First-principles data

Ba2AuI2 in R-3m by rev-vdW-DF2 -> E_f -1.3 eV atom⁻¹
3C-SiC:NV⁻ (Ge+Ge cap, strain (0, +0.6, 0)%, 0.9% C-13, 4.7% Si-29) by r2SCAN broken-symmetry total energies -> E_singlet − E_triplet 0.15 eV
orthorhombic indium oxybromide in Pmmn by r2SCAN -> average electron effective mass 0.30 mₑ
TaC/HfO2 (2.5 nm)/SiO2 (0.5 nm) with 3 C in the oxygen plane and 2 W in the contact plane by PBE -> work of separation 8.43 J m-2